Formula, Space group, Theory, Result
RbCuC2, P4/mmm, SG4, lowest optical phonon at the zone centre (negative if imaginary) 38.51 cm⁻¹; mean electronic relative permittivity 3.705; long-wavelength refractive index (mean over directions) 1.925; birefringence (extraordinary less ordinary index) 0.742
NbTa2CN2, #6, DFT-PBEsol, lowest optical phonon at the zone centre (negative if imaginary) 131.7 cm⁻¹